InN [No. 186], Zr_In at the (10$\bar{1}$0) IDB* inversion domain boundary, charge state +1
functional: HSE06 on r²SCAN geometries
remark: not checked against measurements
ΔE$_{seg}$ (site adjacent to the fault plane, nearest position, negative = segregation favored): -0.004 eV
E$_{seg}$ at the most stable site near the fault, negative for binding: -0.128 eV

substitutional Co impurity at a lattice site 2.2 Å beneath the (110) surface of Ta
functional: RPBE on rescaled rev-vdW-DF2 geometries
remark: the same calculation in rev-vdW-DF2 missed its lab check on pure metals; its moment differs between functionals, so its structure may too; reference state: a lower magnetic state may have been missed
energy of the impurity at this site relative to the same kind of site 4.6 Å deep (negative means more stable here): 0.27 eV

GaN [No. 186], O substituting for N at the I1 intrinsic stacking fault on (0001), charge state +1
functional: HSE06 on r²SCAN geometries
remark: not checked against measurements
dopant segregation energy at the site closest to the fault plane, taken from the side of the polar fault with the lower dopant energy, negative values meaning segregation is favored: 0.078 eV
minimum segregation energy over sites near the planar fault, for the side of the polar fault on which the defect has the lower energy, negative if bound to the fault: -0.004 eV

RuAl [No. 221], Zr substituting for Ru at the (110) antiphase boundary, R = 1/2[1$\bar{1}$1], after in-plane sliding away from the ideal structure
functional: RPBE on r²SCAN geometries
remark: not checked against measurements
ΔE$_{seg}$ (site adjacent to the fault plane, nearest position, negative = segregation favored): 0.030 eV
E$_{seg}$ at the most stable site near the fault, negative for binding: -0.028 eV

InAs [No. 216], interstitial lithium at a coherent (111) twin boundary, rotational twin, defect charge q = +1
functional: PBEsol on r²SCAN geometries
remark: not checked against measurements
minimum segregation energy over sites in the planar fault, for the side of the polar fault on which the defect has the lower energy, negative if bound to the fault: 0.000 eV
minimum segregation energy over sites near the planar fault, for the side of the polar fault on which the defect has the lower energy, negative if bound to the fault: -0.006 eV

Ir [No. 225], substitutional Sc solute on the Ir site at a coherent (111) twin boundary
functional: RPBE on r²SCAN geometries
remark: not checked against measurements; the reference site may not be converged
ΔE$_{seg}$ (site adjacent to the fault plane, nearest position, negative = segregation favored): -0.117 eV
E$_{seg}$ at the most stable site near the fault, negative for binding: -0.149 eV

Rh [No. 225], substitutional Pd solute on the Rh site at a coherent (111) twin boundary
functional: r²SCAN
remark: not checked against measurements
ΔE$_{seg}$ (site adjacent to the fault plane, nearest position, negative = segregation favored): -0.020 eV

W [No. 229], In substituting for W at the unstable stacking fault for 1/2[11$\bar{1}$] slip on (112)
functional: r²SCAN
remark: not checked against measurements
ΔE$_{seg}$ (site adjacent to the fault plane, nearest position, negative = segregation favored): -1.008 eV